rearranged form of bare monoclinic HfO2(001), then modified (added HCl: 0.9 per nm²), recoil ejection of H from the surface, H recoil perpendicular to and away from the surface, outermost site, 1 H–O surface bond, cell area 1.06 nm², 0 K | r2SCAN+rVV10 on r2SCAN geometries (remark: not checked against measurements) | frozen-atom removal energy (to take neutral H far away with every atom frozen) 5.34 eV
Si(111), with one H on each top Si atom, then modified (added HF: 5.2 per nm²), recoil ejection of F from the surface, kick along the outward normal to the F atom, which has 1 F-Si bond to the surface and is outermost, 1.15 nm² cell at 0 K | PBEsol on r2SCAN geometries (remark: the same calculation in r2SCAN missed its lab check on differences between elements' cohesive energies) | frozen-atom removal energy (to take neutral F far away with every atom frozen) 7.08 eV